With DFT-LDA, we obtain for wz-AlN:Zn,Ti with 8.33% Zn and 8.33% Ti as percentages of all cation sites ((0001)-oriented film at 0% epitaxial strain, biaxial, one Al40Zn4Ti4N48 special quasirandom structure, uniform switching through the hexagonal layered (h-BN-type) phase) (remark: not checked against measurements) a ferroelectric switching barrier of 323.9 meV per formula unit, a ΔE between final and initial polarization states, E_final − E_initial, with dopants kept on their original sites of 3.1 meV per formula unit and a c-axis spontaneous polarization, half the polarization change on switching of 131.5 μC cm⁻².
Calculations on wz-AlN:Zn,Hf with 8.33% Zn and 8.33% Hf as percentages of all cation sites ((0001) film, -1% biaxial strain, one Al40Zn4Hf4N48 SQS, lowest-barrier unconstrained switching path found, 48 f.u.) with r2SCAN+rVV10 (remark: not checked against measurements) yield a ferroelectric switching barrier of 90.1 meV per formula unit.
With HSE06 on r2SCAN+rVV10 geometries, we obtain for polar orthorhombic (Pca21) HfO2 with Y on 9.38% of the cation sites and V on 9.38% of the cation sites (stress-free, one quasi-random Hf26Y3V3O64 cell, lowest unconstrained path found for polarization reversal in 32 formula units) (remark: not checked against measurements; the path passes a structure below both polar states) a ferroelectric switching barrier of 17.9 meV per formula unit.
Calculations on wz-GaN:Zn,Mo with 25% Zn and 8.33% Mo as percentages of all cation sites (zero stress, one Ga32Zn12Mo4N48 SQS supercell, best unconstrained minimum-energy path found for switching 48 f.u.) with DFT-LDA (remark: not checked against measurements; an electronic state is unsure; a structure has almost no gap, so the k-mesh may be too coarse) yield a ferroelectric switching barrier of 102.1 meV per formula unit.
Calculations on Hf0.5Zr0.5O2, polar orthorhombic phase (Pca21) (ε = -1% (biaxial), (101) film, Hf16Zr16O64 SQS supercell, uniform P reversal along the tetragonal-mediated path) with r2SCAN meta-GGA (remark: not checked against measurements) yield a ferroelectric switching barrier of 65.1 meV per formula unit and a c-axis spontaneous polarization, half the polarization change on switching of 54.3 μC cm⁻².
Calculations on wurtzite-type Al0.75Sc0.25N containing Zr at 6.25% of cation sites and charge-balancing cation vacancies at 2.08% of cation sites ((0001)-oriented film at -1% epitaxial strain, biaxial, one Al32Sc12Zr3N48 special quasirandom structure, uniform switching through the hexagonal layered (h-BN-type) phase) with HSE06 on r2SCAN+rVV10 geometries (remark: not checked against measurements) yield a ferroelectric switching barrier of 255.2 meV per formula unit.
With HSE06 on r2SCAN+rVV10 geometries, we obtain for polar o-Hf0.5Zr0.5O2 with 12.5% of the cations replaced by Ga and 3.12% of the O sites left vacant as compensation ((001) film, 0% biaxial strain, one Hf14Zr14Ga4O62 SQS, lowest-barrier unconstrained switching path found, 32 f.u.) (remark: not checked against measurements) a ferroelectric switching barrier of 75.8 meV per formula unit.
With DFT-LDA, we obtain for wurtzite AlN with Mg on 16.7% of the cation sites and Si on 16.7% of the cation sites ((0001) film at -1% biaxial strain, one quasi-random Al32Mg8Si8N48 cell, lowest unconstrained path found for polarization reversal in 48 formula units) (remark: not checked against measurements) a ferroelectric switching barrier of 89.8 meV per formula unit.
With HSE06 on r2SCAN+rVV10 geometries, we obtain for polar orthorhombic (Pca21) ZrO2 with Si on 3.12% of the cation sites and Sn on 3.12% of the cation sites (stress-free, one quasi-random Zr30SiSnO64 cell, uniform polarization reversal through the tetragonal structure) (remark: not checked against measurements; the path passes a structure below both polar states) a ferroelectric switching barrier of 8.2 meV per formula unit.
With r2SCAN+rVV10, we obtain for polar o-ZrO2 with 6.25% of the cations replaced by Ga and 1.56% of the O sites left vacant as compensation (ε = -2% (biaxial), (001) film, Zr30Ga2O63 SQS supercell, uniform P reversal along the tetragonal-mediated path) (remark: not checked against measurements) a ferroelectric switching barrier of 47.0 meV per formula unit, a ΔE between final and initial polarization states, E_final − E_initial, with dopants kept on their original sites of 40.3 meV per formula unit and a c-axis spontaneous polarization, half the polarization change on switching of 51.2 μC cm⁻².
Calculations on wurtzite AlN with Ca on 16.7% of the cation sites and Si on 16.7% of the cation sites ((0001) film at +2% biaxial strain, one quasi-random Al32Ca8Si8N48 cell, uniform polarization reversal through the layered hexagonal structure) with r2SCAN+rVV10 (remark: not checked against measurements) yield a ferroelectric switching barrier of 367.8 meV per formula unit, a ΔE between final and initial polarization states, E_final − E_initial, with dopants kept on their original sites of -6.1 meV per formula unit and a c-axis spontaneous polarization, half the polarization change on switching of 118.9 μC cm⁻².
Calculations on wurtzite GaN with Li on 4.17% of the cation sites and Hf on 8.33% of the cation sites (stress-free, one quasi-random Ga42Hf4Li2N48 cell, uniform polarization reversal through the layered hexagonal structure) with r2SCAN+rVV10 (remark: not checked against measurements) yield a ferroelectric switching barrier of 367.4 meV per formula unit, a ΔE between final and initial polarization states, E_final − E_initial, with dopants kept on their original sites of -0.2 meV per formula unit and a c-axis spontaneous polarization, half the polarization change on switching of 129.6 μC cm⁻².
Calculations on cation-codoped polar orthorhombic ZrO2 containing Sr (3.12% of cation sites) and Ta (6.25% of cation sites) (fully relaxed, one Zr29Ta2SrO64 SQS, uniform shift-across (SA) switching path through Pbcm, O passing through the cation planes) with r2SCAN+rVV10 (remark: not checked against measurements) yield a ferroelectric switching barrier of 125.8 meV per formula unit, a ΔE between final and initial polarization states, E_final − E_initial, with dopants kept on their original sites of 0.1 meV per formula unit and a c-axis spontaneous polarization, half the polarization change on switching of 66.4 μC cm⁻².
Calculations on wz-AlN:Mg,Hf with 8.33% Mg and 8.33% Hf as percentages of all cation sites ((0001)-oriented film at +1% epitaxial strain, biaxial, one Al40Mg4Hf4N48 special quasirandom structure, uniform switching through the hexagonal layered (h-BN-type) phase) with DFT-LDA (remark: not checked against measurements) yield a ferroelectric switching barrier of 223.7 meV per formula unit, a ΔE between final and initial polarization states, E_final − E_initial, with dopants kept on their original sites of 2.8 meV per formula unit and a c-axis spontaneous polarization, half the polarization change on switching of 118.8 μC cm⁻².
Calculations on wz-Al0.67Sc0.33N:Zn,Hf with 8.33% Zn and 8.33% Hf as percentages of all cation sites (zero pressure, single Al24Sc16Hf4Zn4N48 SQS realization, uniform (no nucleation or domain walls) switching through the layered hexagonal structure) with DFT-LDA (remark: not checked against measurements) yield a ferroelectric switching barrier of 14.4 meV per formula unit, a ΔE between final and initial polarization states, E_final − E_initial, with dopants kept on their original sites of 4.3 meV per formula unit and a c-axis spontaneous polarization, half the polarization change on switching of 80.7 μC cm⁻².
With HSE06 on r2SCAN+rVV10 geometries, we obtain for polar orthorhombic (Pca21) HfO2 with Be on 3.12% of the cation sites and compensating vacancies on 1.56% of the O sites ((001) film at -2% biaxial strain, one quasi-random Hf31BeO63 cell, lowest unconstrained path found for polarization reversal in 32 formula units) (remark: not checked against measurements; the path passes a structure below both polar states) a ferroelectric switching barrier of 43.8 meV per formula unit.
Calculations on polar orthorhombic HfO2 (space group 29) with a cation-site Sn fraction of 6.25% ((001) film, +2% biaxial strain, one Hf30Sn2O64 SQS, lowest-barrier unconstrained switching path found, 32 f.u.) with r2SCAN+rVV10 (remark: not checked against measurements; the path passes a structure below both polar states; its saddle is one of uniform reversal) yield a ferroelectric switching barrier of 10.4 meV per formula unit.
Calculations on cation-codoped polar orthorhombic ZrO2 containing La (12.5% of cation sites) and W (6.25% of cation sites) (fully relaxed, one Zr26La4W2O64 SQS, uniform shift-across (SA) switching path through Pbcm, O passing through the cation planes) with r2SCAN+rVV10 (remark: not checked against measurements) yield a ferroelectric switching barrier of 141.7 meV per formula unit, a ΔE between final and initial polarization states, E_final − E_initial, with dopants kept on their original sites of -3.7 meV per formula unit and a c-axis spontaneous polarization, half the polarization change on switching of 73.8 μC cm⁻².
With HSE06 on r2SCAN+rVV10 geometries, we obtain for layer-ordered wurtzite AlN with dopants filling adjoining basal planes in succession (Mg on 12.5% and Zr on 12.5% of all cation sites) (zero stress, Al36Mg6Zr6N48 supercell, homogeneous polarization switching via the layered hexagonal phase) (remark: not checked against measurements) a ferroelectric switching barrier of 168.7 meV per formula unit.
Calculations on polar orthorhombic (Pca21) HfO2 with Ba on 6.25% of the cation sites and compensating vacancies on 3.12% of the O sites ((001) film at -2% biaxial strain, one quasi-random Hf30Ba2O62 cell, lowest unconstrained path found for polarization reversal in 32 formula units) with DFT-LDA (remark: not checked against measurements; the path passes a structure below both polar states) yield a ferroelectric switching barrier of 13.9 meV per formula unit.
Calculations on polar orthorhombic (Pca21) HfO2 with Gd on 6.25% of the cation sites and compensating vacancies on 1.56% of the O sites ((001) film at -3% biaxial strain, one quasi-random Hf30Gd2O63 cell, uniform polarization reversal with the polar and spacer layers swapping roles) with r2SCAN+rVV10 (remark: not checked against measurements) yield a ferroelectric switching barrier of 74.9 meV per formula unit, a ΔE between final and initial polarization states, E_final − E_initial, with dopants kept on their original sites of 28.1 meV per formula unit and a c-axis spontaneous polarization, half the polarization change on switching of 58.3 μC cm⁻².
With HSE06 on r2SCAN+rVV10 geometries, we obtain for polar o-HfO2 with 12.5% of the cations replaced by Pr and 3.12% of the O sites left vacant as compensation (zero stress, one Hf28Pr4O62 SQS supercell, best unconstrained minimum-energy path found for switching 32 f.u.) (remark: not checked against measurements; the polar phase is strongly distorted) a ferroelectric switching barrier of 68.8 meV per formula unit.
With DFT-LDA, we obtain for polar orthorhombic (Pca21) Hf0.5Zr0.5O2 with C on 3.12% of the anion sites and compensating vacancies on 3.12% of the O sites (zero stress, one Hf16Zr16C2O60 SQS supercell, best unconstrained minimum-energy path found for switching 32 f.u.) (remark: not checked against measurements) a ferroelectric switching barrier of 47.3 meV per formula unit.
Calculations on polar o-Hf0.5Zr0.5O2 with 3.12% of the cations replaced by Sr and 1.56% of the O sites left vacant as compensation ((111) film, +2% biaxial strain, one Zr16Hf15SrO63 SQS, lowest-barrier unconstrained switching path found, 32 f.u.) with DFT (PBEsol) (remark: not checked against measurements) yield a ferroelectric switching barrier of 20.9 meV per formula unit.
Calculations on wurtzite Al0.75Sc0.25N with Ca on 8.33% of the cation sites and Zr on 8.33% of the cation sites (stress-free, one quasi-random Al28Sc12Zr4Ca4N48 cell, uniform polarization reversal through the layered hexagonal structure) with DFT (PBEsol) (remark: not checked against measurements) yield a ferroelectric switching barrier of 49.6 meV per formula unit, a ΔE between final and initial polarization states, E_final − E_initial, with dopants kept on their original sites of 8.1 meV per formula unit and a c-axis spontaneous polarization, half the polarization change on switching of 98.3 μC cm⁻².
Calculations on wz-GaN:Sr,Ge with 8.33% Sr and 8.33% Ge as percentages of all cation sites (zero stress, one Ga40Sr4Ge4N48 SQS supercell, best unconstrained minimum-energy path found for switching 48 f.u.) with DFT-LDA (remark: not checked against measurements) yield a ferroelectric switching barrier of 89.5 meV per formula unit.
Calculations on polar orthorhombic (Pca21) HfO2 with Si on 6.25% of the cation sites and Sn on 6.25% of the cation sites (stress-free, one quasi-random Hf28Si2Sn2O64 cell, lowest unconstrained path found for polarization reversal in 32 formula units) with r2SCAN meta-GGA (remark: not checked against measurements; the polar phase is strongly distorted; the path passes a structure below both polar states; the saddle is unconfirmed) yield a ferroelectric switching barrier of 4.7 meV per formula unit.
Calculations on polar o-Hf0.5Zr0.5O2 with 6.25% of the cations replaced by Ba and 3.12% of the O sites left vacant as compensation ((001) film, 0% biaxial strain, one Hf15Zr15Ba2O62 SQS, lowest-barrier unconstrained switching path found, 32 f.u.) with r2SCAN meta-GGA (remark: not checked against measurements) yield a ferroelectric switching barrier of 29.4 meV per formula unit.
With r2SCAN meta-GGA, we obtain for cation-codoped polar orthorhombic Hf0.5Zr0.5O2 containing Zn (3.12% of cation sites) and W (3.12% of cation sites) (fully relaxed, one Hf15Zr15ZnWO64 SQS, uniform shift-across (SA) switching path through Pbcm, O passing through the cation planes) (remark: not checked against measurements) a ferroelectric switching barrier of 157.4 meV per formula unit, a ΔE between final and initial polarization states, E_final − E_initial, with dopants kept on their original sites of 0.0 meV per formula unit and a c-axis spontaneous polarization, half the polarization change on switching of 70.4 μC cm⁻².
With HSE06 on r2SCAN+rVV10 geometries, we obtain for wurtzite-structure ZnS with 50% of its cation sites occupied by Cd (zero stress, one Zn24Cd24S48 SQS supercell, best unconstrained minimum-energy path found for switching 48 f.u.) (remark: not checked against measurements) a ferroelectric switching barrier of 65.1 meV per formula unit.
With DFT-LDA, we obtain for the wurtzite polymorph of ZnS (stress-free, lowest unconstrained path found for polarization reversal in 48 formula units) (remark: not checked against measurements) a ferroelectric switching barrier of 90.1 meV per formula unit.
Calculations on wz-Al0.75Sc0.25N:Mg,Zr with 4.17% Mg and 4.17% Zr as percentages of all cation sites (zero stress, one Al32Sc12Zr2Mg2N48 SQS supercell, best unconstrained minimum-energy path found for switching 48 f.u.) with r2SCAN meta-GGA (remark: not checked against measurements) yield a ferroelectric switching barrier of 65.4 meV per formula unit.